DFT results

At the harmonic transition-state theory on optB88-vdW//rev-vdW-DF2 level, the reaction Ta(CO)4* → Ta(CO)3* + CO* on Si-terminated TaSi2(10-12) (remark: the same calculation in rev-vdW-DF2 missed its lab check on barriers; the barrier may be too low, as DFT didn't follow the whole path) shows a log10 of the reverse rate coefficient in s⁻¹ per surface site at 300 °C, for unit coverages of the reacting species of 4.9.
According to harmonic transition-state theory on optB88-vdW//rev-vdW-DF2, the surface reaction SiBrCl_ads → SiBr_ads + Cl_ads on C54-type TiSi2(131) terminated by both Si and Ti atoms (axis convention a < b < c) (remark: the same calculation in rev-vdW-DF2 missed its lab check on barriers; a lower minimum than the products' lies just after the saddle) has a log10 of the reverse rate coefficient in s⁻¹ per surface site at 300 °C, for unit coverages of the reacting species of 12.5.
According to harmonic transition-state theory on r²SCAN+rVV10//rev-vdW-DF2, the reaction cyclo[CH(SiCl)CHCHCHCH]* → cyclo[CH(Si)CHCHCHCH]* + Cl* on Ni/Si-terminated NiSi(010) (axes b < a < c) (remark: the same calculation in rev-vdW-DF2 missed its lab check on barriers; a lower minimum than the products' lies just after the saddle) has a log10 of the reverse rate coefficient in s⁻¹ per surface site at 300 °C, for unit coverages of the reacting species of 12.6.
At the harmonic transition-state theory on RPBE//rev-vdW-DF2 level, the reaction WOF3* → WF3* + O* on Si-terminated tetragonal WSi2(112) (remark: the surface itself rearranges; a much lower path may exist) shows a log10 of the reverse rate coefficient in s⁻¹ per surface site at 300 °C, for unit coverages of the reacting species of 6.9.